Simulation summary

rev-vdW-DF2 gives ordered Al0.375Ga0.625N in Pmm2 a volume of 10.9 Å³ per atom.
vdW-DF-cx gives Cu3 Ni1 in Cmmm a density of states within about 0.2 eV of the Fermi level of 0.510 states/eV per atom and a mean Fermi velocity of 5.483 10⁵ m/s.
r2SCAN+rVV10 predicts that C1 Pb1 Si1 Sn1 in Pmm2 (+2% uniaxial strain along [010], other dimensions held) has a density of states within about 0.2 eV of the Fermi level of 0.254 states/eV per atom and a mean Fermi velocity of 9.263 10⁵ m/s.
r²SCAN predicts that Ba2 Co1 O6 Tl2 in Cm has a calculated gap between filled and empty bands at the mesh's k-points, which can be wider than the band gap (0 if under 0.1 eV) of 0.00 eV.
PET-OMat-S (machine-learned potential) gives Al3 As2 P1 in Imm2 a shear modulus (Hill average) of 41.68 GPa and a Young's modulus (Hill average) of 104.8 GPa.
GGA-PBEsol predicts that Al1 Ga2 N3 in Imm2 (at 8 GPa) has a volume of 10.6 Å³ per atom.
GGA-PBEsol predicts that C3 Hf3 N1 Ti1 in R3m (-0.5% biaxial strain in the (0001) plane) has a lattice constant a of 3.180 Å, a lattice constant c of 31.25 Å, a density of 11.53 g/cm³, a mean distance to the nearest neighbour of 2.228 Å, a shortest distance from N to its first shell of neighbours of 2.231 Å and a longest distance from N to its first shell of neighbours of 2.253 Å.
MACE-MPA-0 (machine-learned potential) predicts that Al2 La1 O6 Sc1 in P-3m1 (remark: without LO-TO splitting) has a highest zone-center phonon frequency of 786 cm⁻¹.
GGA-PBEsol predicts that Mg3 S3 Se4 Zn4 in Imm2 (-3% biaxial strain in the (001) plane) has a calculated smallest direct gap of 1.786 eV.
GFN1-xTB (tight binding) gives C1 Ge3 Sn4 in P-43m a volume of 24.0 Å³ per atom.
MACE-MPA-0 (machine-learned potential) predicts that Hf5InN6 in C2/m has a shear modulus (Hill average) of 98.20 GPa, a Young's modulus (Hill average) of 260.4 GPa, a Poisson's ratio (Hill average) of 0.326, a longitudinal speed of sound in a polycrystal of 5.468 km/s, a transverse speed of sound in a polycrystal of 2.777 km/s and an elastic Debye temperature of 406.3 K.
GGA-PBEsol predicts that Si2 Sn1 in Imma (on the lattice of GeSi2) has a density of states within about 0.2 eV of the Fermi level of 0.136 states/eV per atom.